Calculated properties

MgPd2Sn2 (space group P4/nmm); DFT (PBEsol); density 7.721 g/cc; mean nearest-neighbor separation 2.731 Å; cell parameter a 4.035 Å; c-axis lattice parameter 12.54 Å; mean distance d_avg of the 16 nearest atoms from the Mg site 3.444 Å
B11 TiCu, +0.75% (110) biaxial strain; LDA (VWN); calculated bandgap energy 0.00 eV